Computed values

1. Cs9SbTe3 (P4/mmm): r2SCAN+rVV10 net magnetization 0.00 μB per atom
2. TlAc3O (Pm-3m, cubic): r2SCAN+rVV10 net magnetization 0.00 μB per atom
3. ordered Cs0.5Rb0.5F (Pnma, orthorhombic): r²SCAN net magnetization 0.00 μB per atom
4. CaCs6Ge8 (Pa-3, cubic): r²SCAN net magnetization 0.00 μB per atom
5. PtCOI2 (C2/c, monoclinic): r2SCAN+rVV10 net magnetization 0.00 μB per atom
6. InMo5B5 (Cmmm, orthorhombic): r²SCAN net magnetization 0.00 μB per atom
7. Ru2Ta3P2 (P4/mmm, tetragonal): r²SCAN (remark: the magnetic order is undecided) net magnetization 0.05 μB per atom
8. Ti4N3 (C2/m, monoclinic): r²SCAN net magnetization 0.00 μB per atom
9. TlBa2AgTe3 (Cmce): r2SCAN+rVV10 net magnetization 0.00 μB per atom
10. Th3PbO8 (I-43m, cubic): r²SCAN net magnetization 0.00 μB per atom
11. YBaGe (P4/nmm, tetragonal): r²SCAN net magnetization 0.00 μB per atom
12. Cu3VO4 (Pnnm): r2SCAN+U net magnetization 0.00 μB per atom
13. SnP2O7 (P63/m): r2SCAN+rVV10 net magnetization 0.00 μB per atom
14. Ga2Se2S (R3m, rhombohedral): r2SCAN+rVV10 net magnetization 0.00 μB per atom
15. W2Si (P4/nmm, tetragonal): r²SCAN net magnetization 0.00 μB per atom
16. CoRuAlSi (P4mm): r²SCAN (remark: the magnetic order is undecided) net magnetization 0.12 μB per atom